* BCl3-adsorbed hydroxylated α-Al2O3 (0001) surface, 15.3 bridging OH groups/nm², adsorbed as the whole molecule, 0.73 per square nanometre: HSE06-D3//r²SCAN+rVV10 (remark: not checked against measurements; a bond of the surface opens) adsorbate binding energy Eb (more negative = stronger binding) -1.65 eV
* ZrCp2Me2 adsorbed on α-cristobalite SiO2(101) with 4.9 single silanols per nm², adsorbed as the whole molecule, 0.61 per square nanometre: HSE06-D3//r²SCAN+rVV10 (remark: the same calculation in r2SCAN+rVV10 missed its lab check) adsorbate binding energy Eb (more negative = stronger binding) -0.94 eV
* SiH2 adsorbed on amorphous HfO2 with 6.7 OH per nm², coverage 0.84 per nm², intact: ωB97M-V//r²SCAN+rVV10 (remark: not checked against measurements; one small patch, and a learned potential made the glass; at best metastable, as a reacted form is lower in r2SCAN+rVV10; a bond of the surface opens) adsorbate binding energy Eb (more negative = stronger binding) -0.57 eV
* CH2NH on Ir(111): optB88-vdW//rev-vdW-DF2 (remark: the same calculation in rev-vdW-DF2 missed its lab check) adsorption energy ΔE_ads (exothermic negative) -1.81 eV, energy of formation from CH4(g), NH3(g) and H2(g) 0.54 eV
* CH2CO on Ru(10-11): r²SCAN+rVV10//rev-vdW-DF2 (remark: the same calculation in rev-vdW-DF2 missed its lab check) adsorption energy ΔE_ads (exothermic negative) -2.88 eV, energy of formation from CH4(g), H2O(g) and H2(g) 1.41 eV
* HF on the bare copper (111) surface, adsorbed as the whole molecule, 1.14 per square nanometre: r²SCAN+rVV10 (remark: this method missed its lab check) adsorbate binding energy Eb (more negative = stronger binding) -0.21 eV
* SiH(NMe2)3 adsorbed on Si(111), with one CH3 on each top Si atom, coverage 0.87 per nm², intact: rev-vdW-DF2//r²SCAN+rVV10 (remark: not checked against measurements) adsorbate binding energy Eb (more negative = stronger binding) -0.44 eV
* atomic Cl adsorbed on β-Si3N4(0001) with 6.0 Cl and 6.0 NH per nm², adsorbate density 0.67 nm^-2: ωB97M-V//r²SCAN+rVV10 (remark: not checked against measurements) adsorbate binding energy Eb (more negative = stronger binding) -0.09 eV, adsorption energy relative to ½ Cl2 1.17 eV
* SiCl2 on the bare rhodium (111) surface, adsorbed as the whole molecule, 1.01 per square nanometre: rev-vdW-DF2 (remark: the same calculation in r2SCAN+rVV10 missed its lab check; at best metastable, as a reacted form is lower in r2SCAN+rVV10) adsorbate binding energy Eb (more negative = stronger binding) -3.42 eV
* Al(CH3)3 adsorbed on Mo(321): RPBE//rev-vdW-DF2 (remark: the same calculation in rev-vdW-DF2 missed its lab check; some starts fell apart, so it may be short-lived) adsorption energy ΔE_ads (exothermic negative) -1.29 eV, reaction energy of formation from solid aluminum, gaseous CH4 and gaseous H2 0.82 eV
* HCl on Ge(110) whose top Ge atoms each carry one H, adsorbed as the whole molecule, 0.74 per square nanometre: r²SCAN+rVV10 (remark: not checked against measurements) adsorbate binding energy Eb (more negative = stronger binding) -0.15 eV
* SiMe3(NHSiMe3) adsorbed on W(110), with half a layer of O in threefold hollows (2×1), adsorbed as the whole molecule, 0.88 per square nanometre: rev-vdW-DF2 (remark: not checked against measurements) adsorbate binding energy Eb (more negative = stronger binding) -0.71 eV
* Sn(NMe2)4 adsorbed on bare NiSi(010), in the setting Pnma, whose b is the shortest axis, adsorbed as the whole molecule, 0.44 per square nanometre: vdW-DF2 (remark: not checked against measurements; the thin slab distorts; the surface is metastable, as it has a lower form; at best metastable, as a reacted form is lower in r2SCAN+rVV10) adsorbate binding energy Eb (more negative = stronger binding) -1.26 eV
* SiBr3CH3 adspecies on the Si termination of Mo3Si(110): rev-vdW-DF2 (remark: this method missed its lab check; an adsorbed state has a lower form, perhaps behind a barrier) adsorption energy ΔE_ads (exothermic negative) -0.65 eV, ΔEf [CH4(g)/SiH4(g)/HBr(g)/H2(g) reference] -2.90 eV
* acetic acid/Al(111) adsorption system with a clean substrate surface, adsorbed as the whole molecule, 0.91 per square nanometre: r²SCAN+rVV10 (remark: this method missed its lab check) adsorbate binding energy Eb (more negative = stronger binding) -0.93 eV